We ran rev-vdW-DF2 on Hf2Zr2S5Se3 in Pm (+4.5% shear strain between [100] and [010]) (remark: doubtful: the gap is so narrow that the bands may be inverted) and found that its hole mass (harmonic mean over directions) is 0.259 m_e.
We ran PBEsol on monoclinic Al₂Na₂S₃Se in No. 5 (remark: doubtful) and found that its hole mass (harmonic mean over directions) is 0.699 m_e.
When HfZr2S5Te in P1 (+2% biaxial strain in the (001) plane) is calculated with rev-vdW-DF2, the hole mass (harmonic mean over directions) is 0.722 m_e, the energy relative to the unstrained cell is 7.724 meV/atom and the mean in-plane stress, positive in tension is 2.572 GPa.
We ran r²SCAN on orthorhombic BaO₇Sc₄ in No. 59 (remark: doubtful) and found that its hole mass (harmonic mean over directions) is 3.231 m_e.